Q: What does DFT (PBEsol) give for FeCo2 [C2/m]?
A: The N(E) within ~0.2 eV of E_F is 0.930 states/eV per atom, the spin polarization P close to the Fermi level is -50.02 % and the maximum atom-resolved spin moment is 2.454 μ_B.

Q: What does DFT-LDA give for Heusler ScPd2In?
A: The N(E) within ~0.2 eV of E_F is 0.483 states/eV per atom and the mean Fermi velocity ⟨v_F⟩ is 6.418 10⁵ m/s.

Q: What does DFT (PBEsol) give for Ni3Cu3Sn2 [Pm] (+4.5% shear strain between [010] and [001])?
A: The N(E) within ~0.2 eV of E_F is 0.485 states/eV per atom, the energy relative to the unstrained structure is 4.798 meV/atom and the shear component of the stress tensor is 2.645 GPa.

Q: What does r2SCAN+SOC give for HfNb2N3 [I4/mmm] (+1.5% biaxial strain in the (110) plane)?
A: The N(E) within ~0.2 eV of E_F is 0.309 states/eV per atom.

Task: estimate the WC result for B2 NiMn [#221] (sheared by +1.5% between the [001] and [110] axes).
Answer: N(E) within ~0.2 eV of E_F 0.751 states/eV per atom, spin polarization P close to the Fermi level -64.97 %, maximum atom-resolved spin moment 3.431 μ_B, energy relative to the unstrained structure 1.008 meV/atom and shear component of the stress tensor 1.749 GPa

Q: What does DFT (PBE) give for AuHgPbP2 (gold mercury lead phosphide) [#8] ([001] axis strained uniaxially by -3.6%)?
A: The N(E) within ~0.2 eV of E_F is 0.382 states/eV per atom.

Task: estimate the r2SCAN meta-GGA result for the Pd-Au-Sn compound PdAu3Sn [#156] (biaxial ε_∥ = -0.75%, (0001) plane).
Answer: N(E) within ~0.2 eV of E_F 0.410 states/eV per atom, energy relative to the unstrained structure 0.896 meV/atom and average in-plane stress (tensile positive) -0.997 GPa

Q: What does DFT (PBE) give for FeTi2S2Se2 [C2/m] (at 5 GPa)?
A: The N(E) within ~0.2 eV of E_F is 0.573 states/eV per atom.

Task: estimate the DFT (PBE) result for Cs2AuBr4 (cesium gold bromide) [#139].
Answer: N(E) within ~0.2 eV of E_F 0.345 states/eV per atom

Task: estimate the DFT (PBE) result for Hf2ZrCN2 [P3m1].
Answer: N(E) within ~0.2 eV of E_F 0.278 states/eV per atom, isotropically averaged Drude plasma energy 6.695 eV, Drude ħω_p (ab-plane component) 6.954 eV, ω_p ∥ c 6.144 eV, direction-averaged ρλ 9.553 10⁻¹⁶ Ω m² and ρλ figure of merit for basal-plane transport 8.893 10⁻¹⁶ Ω m²

Task: estimate the r2SCAN meta-GGA result for NaMoO2 (sodium molybdenum oxide) [#166].
Answer: N(E) within ~0.2 eV of E_F 0.256 states/eV per atom and mean Fermi velocity ⟨v_F⟩ 6.525 10⁵ m/s

Q: What does PW91+SOC give for a sheet of ZrSnSe4?
A: The N(E) within ~0.2 eV of E_F is 0.199 states/eV per atom.